Computed values

Crystal & Space group & Case & Method & Remark & Result & experimental value \\
\hline
Ni3Cu3In2 & R-3m & - & DFT (PBE) & - & average DOS within approximately ±0.2 eV of the Fermi level 0.568 states/eV per atom & - \\
rock-salt CdTe & Fm-3m & - & DFT (PBEsol) & - & average DOS within approximately ±0.2 eV of the Fermi level 0.438 states/eV per atom; Fermi velocity averaged over the Fermi surface 5.696 10⁵ m/s & - \\
Li₂NaPb & Fm3̄m & - & DFT (PBEsol) & - & average DOS within approximately ±0.2 eV of the Fermi level 0.420 states/eV per atom; Fermi velocity averaged over the Fermi surface 6.497 10⁵ m/s; G_Hill 16.10 GPa; Hill-averaged Young's modulus 39.42 GPa; elastic stiffness constant C11 35.80 GPa; elastic stiffness constant C12 17.82 GPa & - \\
face-centered cubic Au & - & - & revPBE & - & average DOS within approximately ±0.2 eV of the Fermi level 0.289 states/eV per atom; Fermi velocity averaged over the Fermi surface 13.55 10⁵ m/s; G_Hill 23.25 GPa; Hill-averaged Young's modulus 65.71 GPa; elastic stiffness constant C11 141.1 GPa; elastic stiffness constant C12 118.8 GPa & shear modulus 27.5 GPa, Young's modulus 80 GPa, C11 186 GPa (single crystal, 298 K, adiabatic), C12 157 GPa (fcc, single crystal, 298 K) \\
BeSiN₂ & P6̄m2 & - & DFT (PBE) & - & average DOS within approximately ±0.2 eV of the Fermi level 0.109 states/eV per atom & - \\
CoIr₂NiSi₄ & Pm & pressure: 4 GPa & DFT (PBE) & - & average DOS within approximately ±0.2 eV of the Fermi level 0.306 states/eV per atom & - \\
Cs₂AuGaI₆ & P4/mmm & - & DFT (PBEsol) & doubtful & average DOS within approximately ±0.2 eV of the Fermi level 0.127 states/eV per atom & - \\
TaCo₂ & Fd3̄m & at the lattice parameters of TaV₂ & DFT (PBE) & - & average DOS within approximately ±0.2 eV of the Fermi level 1.957 states/eV per atom & - \\